At the HISS level, near-interface N vacancy in Si₂N₂O/Si(001) (0.2 Å into the Si from interface 1) (remark: one site in one model; the same calculation in HSE06 missed its lab check) shows a transition level above valence band of Si (0/-1) of 1.08 eV.
According to r²SCAN, SiC (space group P63mc) (6H polytype, in shear on (0001) along [1-100], other stresses relaxed) (remark: this method missed its lab check; the crystal gives way abruptly) has an ideal shear strength (first peak of the true stress) of 32.9 GPa.
According to r²SCAN, an O atom (bonded to 3 In; to 4 In without the defect; 3.14 Å from the defect) at an O vacancy holding two H (charge 0; as two H on metals; the missing O was bonded to 3 In; nearest metals In at 2.2 Å, In at 2.3 Å, In at 2.4 Å, In at 3.2 Å and In at 3.2 Å) in non-crystalline In₂O₃ (remark: not checked against measurements; a learned potential made the glass; with the core hole its sign may differ) has an initial-state O 1s binding-energy shift (relative to its element's mean in the defect-free film) of 0.17 eV and an initial-state O 1s binding-energy shift (relative to the same atom without the defect) of -0.01 eV.
At the r2SCAN+rVV10//rev-vdW-DF2 level, MoO₂Br₂/Mo₅Si₃(110) (Si-terminated) (remark: the same calculation in rev-vdW-DF2 missed its lab check on binding energies) shows a harmonic free energy of adsorption at 10 Pa (200 °C) of -1.81 eV, a harmonic free energy of adsorption at 10 Pa (300 °C) of -1.50 eV and a harmonic free energy of adsorption at 10 Pa (400 °C) of -1.20 eV.
At the r2SCAN+rVV10 with HSE06 band edges level, Au_Ge in alpha-GeSe (remark: a charge may not be stable; a further charge may be stable; this method missed its lab check) shows a lowest stable charge of -3 e.
At the harmonic transition-state theory on optB88-vdW//rev-vdW-DF2 level, the reaction of adsorbed NH₃ with adsorbed Br to give adsorbed NH₂ and adsorbed HBr on Mo(321) pre-covered with 6.3 Br atoms per nm² (1.11 nm² cell) (remark: the same calculation in rev-vdW-DF2 missed its lab check on clean surfaces' barriers; the layer rearranges into a higher form than its reference, and a lower one may exist) shows a log10 of the forward rate constant in s⁻¹ (200 °C, per site at unit coverages) of -3.8, a log10 of the forward rate constant in s⁻¹ (300 °C, per site at unit coverages) of -0.9 and a log10 of the forward rate constant in s⁻¹ (400 °C, per site at unit coverages) of 1.1.
According to DD-r2SCAN, vanadium incorporated on the La sublattice in hexagonal La₂O₃ (net spin 0 μB at charge +2 and 1 μB at charge +1) has a transition level above valence band (+2/+1) of 2.77 eV and a transition level below conduction band (+2/+1) of 3.26 eV.
At the DD-PBE0 level, substitutional N on the O site in amorphous Ga-Zn-O (Ga:Zn = 1:2) (at an O site originally bonded to Ga at 1.86 Å, Ga at 1.88 Å, Zn at 1.96 Å, Fermi level at the conduction band minimum, against ½N2 and ½O2) (remark: a learned potential made the glass; not checked against measurements, and a related check on crystals missed; a single hole may be bound too weakly; one site in one model) shows a formation energy (charge 0) of 4.46 eV.
According to r2SCAN-D4/SMD//B3LYP-D4 with 12 explicit outer waters, the aqueous equilibrium [Pb(C2HO4)(H2O)2]⁺ + H2O ⇌ [Pb(C2O4)(H2O)3] + H⁺ (ligand, in any protonation state: oxalate) (remark: the same calculation in ωB97M-V/SMD missed its lab check; the method's mean absolute error on like measurements is 2.6 log units) has a pKa at 25 °C of -1.8.
At the r2SCAN+rVV10 level, a C atom (bonded to 2 O, and to Ge of the surface) of intact adsorbed CO2 on bare Si₀.₅Ge₀.₅(100) slab with surface dimers buckled in a p(2 × 2) pattern (coverage 0.82 per nm²) (remark: one random arrangement of the alloy) shows a shortest bond length C-O of 1.18 Å, a longest bond length C-O of 1.37 Å, a bond length C-Ge (to the surface) of 2.08 Å and a height above the adsorbate-free surface's top heavy atom of 1.4 Å.
At the optB88-vdW//rev-vdW-DF2 level, the reaction Ru(cymene)(tmm)* → Ru(CH2C(CH)CH2)(cymene)* + H* on Ru(0001) precovered with 10.1 H per nm² (1.59 nm² cell, cymene: p-cymene, tmm: trimethylenemethane) (remark: the same calculation in rev-vdW-DF2 missed its lab check on clean surfaces' barriers; the search may have missed a lower arrangement of the layer) shows an activation barrier from the adsorbed reactant of 0.32 eV.
According to r²SCAN, Lu-doped layered hexagonal GaN (33.3% of cation sites, layers held flat) (clamped to the wurtzite phase's (0001) plane at 0% biaxial strain, one quasi-random Ga32Lu16N48 cell) (remark: not checked against measurements) has an energy relative to the wurtzite film of 342.3 meV per formula unit.
At the RPBE level, B at the bcc W Σ11 (113)[11̄0] symmetric tilt boundary (one solute atom per 1.00 nm²) (remark: only its sign in r2SCAN was checked against measurements) shows a Rice-Wang change in the work of separation per solute atom (negative if embrittling) (solute at its most stable site on either fracture surface) of 0.66 eV.
According to RPBE on rescaled r2SCAN geometries, the bound P–vacancy pair, with the vacancy on the Al site, in TiAlN₂ (space group I4₁/amd, No. 141) (P next to 3 N, one Ti atom moved from its own site to a site of Al, including the vacancy's formation, P taken from PH3 with release of H2, removed Al referred to the pure element) (remark: not checked against measurements) has a solution energy (without zero-point energy) of 4.40 eV and a solution energy (with zero-point energy from r2SCAN) of 4.24 eV.
At the r2SCAN with semicore states level, a Ga atom (bonded to 4 O at 1.86 to 1.92 Å) in amorphous Ga-Zn mixed oxide with a molar Ga-to-Zn ratio of 1:1 (defect-free, quenched sample 6) (remark: such values missed their lab check; a learned potential made the glass) shows a quadrupole coupling C_Q of ⁷¹Ga of -17.5 MHz.
At the r²SCAN level, the (N_O + v_O) complex in rutile GeO₂ (charge +1, nearly C2v symmetry, atom: the defect's N, with 3 Ge as neighbours) shows an on-site force constant (stiffest axis, with all other atoms held) of 40.9 eV/Å², an on-site force constant (middle axis, with all other atoms held) of 24.8 eV/Å² and an on-site force constant (softest axis, with all other atoms held) of 6.95 eV/Å².
At the binary-encounter-Bethe (BEB) theory on G0W0 levels//ωB97X-D3(BJ) level, gaseous AlH2(OiPr) (name: dihydrido(isopropoxo)aluminium) (remark: not checked against measurements) shows a total electron-impact ionization cross section at 12 eV of 0.281 Å², a total electron-impact ionization cross section at 15 eV of 1.68 Å², a total electron-impact ionization cross section at 20 eV of 5.00 Å², a total electron-impact ionization cross section at 30 eV of 9.69 Å², a total electron-impact ionization cross section at 50 eV of 13.4 Å² and a total electron-impact ionization cross section at 70 eV of 14.1 Å².
According to LDA on r2SCAN+rVV10 geometries, a free-standing wurtzite (P6_3mc) GaN(0001) slab with 7 cation layers (2×2 cell, with 3 × (OH⁻ added on the positive face and H⁺ added on the negative face), doped with 1 Al for Ga per 35 Å² cell, dopants in the outermost cation layer at the polarization's negative face) (remark: the same calculation in r2SCAN+rVV10 missed its lab check) has a segregation energy from the film's middle (negative if favorable) of -0.001 eV per Al.
According to RPBE, a 4-atom Fe cluster on the bare ZrN(100) surface (unreacted with the surface) (remark: the same calculation in r2SCAN+rVV10 missed its lab check; its magnetic state differs between methods) has an energy of the heaped or upright form less the flat-lying form of 0.07 eV.
According to a mean-field microkinetic model on optB88-vdW//rev-vdW-DF2 (worse than guessing on published processes), thermal ALD of Ni2Si on Ni-terminated δ-Ni2Si(100) (axes b < a < c) from Ni(dmap)2, then SiHCl3, then H2 (doses: 10 Pa for 2 s then 100 Pa for 10 s then 100 Pa for 10 s, with 5 s purges, dmap: 1-dimethylamino-2-propoxide) (remark: this model missed its lab check; growth from the precursor alone may be false; the model has no sink for the precursor's carbon, so any that stays limits growth; some by-products' volatility is assumed; the window has gaps; a dose's limit may be the assumed depth at some temperatures; near this end, a gap in growth may be false, as a full layer can jam in the model) has a lowest temperature of the ALD window (scanned from 50 to 400 °C) of 125 °C.
According to HSE06, the (Au_Si + Sn_Si) complex in diamond cubic Si (space group Fd3̄m, No. 227) (in its lowest form at each charge) (remark: the spin is unsure) has a transition level above valence band (0/-1) of 0.77 eV, a pressure coefficient of the transition level's height above the valence band (0/-1) of -2 meV/GPa and a pressure coefficient of the transition level's depth below the conduction band (0/-1) of -15 meV/GPa.
At the r2SCAN with half a core hole level, an O atom (neighbours Zn at 2.12 Å (which has 4 O), In at 2.12 Å (6 O), In at 2.19 Å (6 O), In at 2.30 Å (6 O)) in amorphous In-Zn mixed oxide with a molar In-to-Zn ratio of 2:1 (defect-free, quenched sample 6, 1 eV broadening, energy scale calibrated to ZnO's measured peak) (remark: such values missed their lab check; a learned potential made the glass) shows an onset of the O K-edge absorption (where the cross-section reaches 0.25 Mb) of 531.48 eV, a centroid of the O K-edge absorption (over 528 to 548 eV) of 538.25 eV, a peak energy of the O K-edge absorption (1st of 3 peaks) of 533.3 eV, a peak energy of the O K-edge absorption (2nd of 3 peaks) of 537.2 eV and a peak energy of the O K-edge absorption (3rd of 3 peaks) of 540.2 eV.
According to HSE06 ΔSCF on r2SCAN+rVV10 geometries, a surface Hf atom (bonded to 4 O, and to Cl of the adsorbate; 0.9 Å below the adsorbate-free surface's top heavy atom) beside intact adsorbed SiMe3Cl on pristine (001) facet of m-HfO₂ (coverage 0.95 per nm²) (remark: its lab check passed, but had no case like this; the surface is metastable, as it has a lower form; its calibration, in a metal, may not carry over; at best metastable, as a reacted form is lower; a bond of the surface opens; less sure for a transition metal in a compound) has a core-level Hf 4f7/2 binding energy (from the vacuum level of the adsorbate-free surface, calibrated to one measured line) of 22.38 eV.
According to rev-vdW-DF2, the reaction Hf(CH3O)(MeCp)(CH3)* → Hf(CH3O)(CH3)* + (MeCp)* on Si-terminated HfSi(210) (axes b < c < a) (remark: this method puts whole depositions too far uphill) has a reaction energy (each species adsorbed separately) of 1.00 eV.